First-principles data

Formula  System  Theory  Remark  Result
gaseous [TaCl5]2  name: tantalum pentachloride dimer  ωB97X-D3(BJ)  -  zero-point energy EZP 0.403 eV
gaseous Ir(CO)2⁻  singlet, anion of: dicarbonyliridium  ωB97X-D3(BJ)  -  zero-point energy EZP 0.431 eV; ω_min (harmonic) 83 cm^-1; maximum harmonic wavenumber ν̃_max 1988 cm^-1
gaseous Mo(NH2)⁻  quintet, anion of: amidomolybdenum  ωB97X-D3(BJ)  -  zero-point energy EZP 0.628 eV
gaseous CCl2Br  name: bromodichloromethyl radical  ωB97X-D3(BJ)  -  zero-point energy EZP 0.188 eV
gaseous Ti(OEt)4⁺  doublet, cation of: tetraethoxotitanium  ωB97X-D3(BJ)  -  zero-point energy EZP 7.641 eV
gaseous Zr(NCO)4  name: tetrakis(isocyanato)zirconium  ωB97X-D3(BJ)  -  zero-point energy EZP 1.450 eV
gaseous RuO(OH)⁻  singlet, anion of: hydroxooxoruthenium  ωB97X-D3(BJ)  a ground state's spin is unsure  zero-point energy EZP 0.391 eV
gaseous TiCl3(OAc)⁺  doublet, cation of: (acetato)trichlorotitanium  ωB97X-D3(BJ)  -  zero-point energy EZP 1.522 eV
gaseous Si2H4⁻  doublet, anion of: disilene  ωB97X-D3(BJ)  -  zero-point energy EZP 0.796 eV; ω_min (harmonic) 202 cm^-1; maximum harmonic wavenumber ν̃_max 2052 cm^-1
gaseous Fe(OH)2⁻  quartet, anion of: dihydroxoiron  ωB97X-D3(BJ)  -  zero-point energy EZP 0.647 eV; ω_min (harmonic) 112 cm^-1; maximum harmonic wavenumber ν̃_max 3874 cm^-1
gaseous ScCl3(CO)  name: carbonyltrichloroscandium  ωB97X-D3(BJ)  -  zero-point energy EZP 0.298 eV; ω_min (harmonic) 40 cm^-1; maximum harmonic wavenumber ν̃_max 2326 cm^-1
gaseous IrOCl3⁻  doublet, anion of: trichlorooxoiridium  ωB97X-D3(BJ)  a ground state's spin is unsure  zero-point energy EZP 0.169 eV; ω_min (harmonic) 72 cm^-1; maximum harmonic wavenumber ν̃_max 983 cm^-1
gaseous BeS⁻  doublet, anion of: beryllium monosulfide  ωB97X-D3(BJ)  -  zero-point energy EZP 0.056 eV; harmonic vibrational frequency 903 cm^-1
gaseous RhBr3⁺  quartet, cation of: rhodium tribromide  ωB97X-D3(BJ)  a ground state's spin is unsure; the ion may have a lower form  zero-point energy EZP 0.075 eV
gaseous RhH(PF3)3  name: hydridotris(trifluorophosphine)rhodium  ωB97X-D3(BJ)  -  zero-point energy EZP 1.079 eV
gaseous Rh(EtCp)(cod)  name: (1,5-cyclooctadiene)(ethylcyclopentadienyl)rhodium  ωB97X-D3(BJ)  -  zero-point energy EZP 8.899 eV
gaseous PtBr4  name: platinum tetrabromide  ωB97X-D3(BJ)  a ground state's spin is unsure  zero-point energy EZP 0.093 eV; maximum harmonic wavenumber ν̃_max 295 cm^-1
gaseous TaH2Cl2⁺  singlet, cation of: dichlorodihydridotantalum  ωB97X-D3(BJ)  -  zero-point energy EZP 0.455 eV; ω_min (harmonic) 109 cm^-1; maximum harmonic wavenumber ν̃_max 2037 cm^-1
gaseous Nb(NtBu)(OH)3⁺  doublet, cation of: (tert-butylimido)trihydroxoniobium  ωB97X-D3(BJ)  -  zero-point energy EZP 4.466 eV
gaseous InMeF⁺  singlet, cation of: fluoro(methyl)indium  ωB97X-D3(BJ)  -  zero-point energy EZP 1.044 eV; ω_min (harmonic) 131 cm^-1; maximum harmonic wavenumber ν̃_max 3208 cm^-1
gaseous Pt(OH)  name: hydroxoplatinum  ωB97X-D3(BJ)  -  zero-point energy EZP 0.329 eV
gaseous YH(OMe)2⁺  doublet, rearranged, cation of: hydridodimethoxoyttrium  ωB97X-D3(BJ)  -  zero-point energy EZP 2.596 eV
gaseous PtCl(CO)  name: carbonylchloroplatinum  ωB97X-D3(BJ)  -  zero-point energy EZP 0.258 eV; ω_min (harmonic) 83 cm^-1; maximum harmonic wavenumber ν̃_max 2197 cm^-1
gaseous ReO(OMe)  name: methoxooxorhenium  ωB97X-D3(BJ)  -  zero-point energy EZP 1.223 eV; ω_min (harmonic) 74 cm^-1; maximum harmonic wavenumber ν̃_max 3153 cm^-1